When Si substituting for Ga (site 1 of 7) in Ga7P2Sb5 (Cm) (1 in 21) is calculated with PET-OMat-S (machine-learned potential), the ΔE_sub is 0.70 eV. We ran r2SCAN on the Ge_Sn defect (site 4 of 4) in Ag₉Cu₃Sn₄ (#6) (1 in 8) and found that its ΔE_sub is 0.43 eV.